{"compound": "wurtzite AlN", "space_group": "P63mc", "system": "Hf on Al's site next to Li on Al's site, charge +1, spin 1, about Cs symmetry, nucleus: N with 2 Al at 1.85 Å, 1 Li at 1.98 Å and 1 Hf at 1.99 Å, 3.22 Å from the atom with the most spin", "method": "r2SCAN on HSE06 geometries", "quadrupole coupling eQVzz/h of ¹⁴N [MHz]": -1.08, "net spin on the atom (in its Voronoi cell) [electrons]": 0.082}
{"compound": "c-BN", "system": "pair made of a Si-on-B substitution and a B monovacancy, charge +1, spin 3/2, about Cs symmetry, nucleus: N with 2 B at 1.52 Å and 1 Si at 1.65 Å, 2.6 Å from the atom with the most spin", "method": "r2SCAN on HSE06 geometries", "quadrupole coupling eQVzz/h of ¹⁴N [MHz]": -0.71, "net spin on the atom (in its Voronoi cell) [electrons]": 0.307}